DFT results

[r²SCAN] Ru (space group P6₃/mmc, No. 194), cleavage fracture on a (0001) plane decorated with Ir_Ru substitutional defects, Γ_Ir = 3.95 nm⁻² (1 per 4 primitive 2D cells), cell charge q = 0, cleaved between atomic planes spaced by 2.13 Å: unrelaxed separation energy at an opening displacement of 2.2 Å = 5.278 J/m², unrelaxed W_sep at large separation = 5.741 J/m²
[r²SCAN] SnO₂ (space group P4₂/mnm, No. 136), mode I cleavage on (100), rutile phase, oxygen termination on both faces, cut through a 0.53 Å interlayer gap: unrelaxed separation energy at an opening displacement of 1.05 Å = 2.272 J/m², unrelaxed separation energy at an opening displacement of 1.4 Å = 2.773 J/m², unrelaxed separation energy at an opening displacement of 1.9 Å = 3.170 J/m², unrelaxed separation energy at an opening displacement of 2.6 Å = 3.404 J/m², unrelaxed separation energy at an opening displacement of 3.6 Å = 3.502 J/m², unrelaxed W_sep at large separation = 3.524 J/m²